Simulation summary

Rb<sub>8</sub>I<sub>4</sub>Br<sub>3</sub>Cl [No. 166]; r2SCAN+rVV10; field gradient Vzz (Br) -1.60 ×10²¹ V/m²; field gradient's asymmetry (Br) 0.40; quadrupole coupling size (Br) 12.0 MHz; highest NQR line (Br) 6.13 MHz; field gradient Vzz (Cl) -0.57 ×10²¹ V/m²; field gradient's asymmetry (Cl) 0.00